Mg₂HfZrN₄ (space group No. 10), gallium substitutional on magnesium (site 1 of 2), 1 in 8 by DFT (PBEsol) -> substitution energy 2.5 eV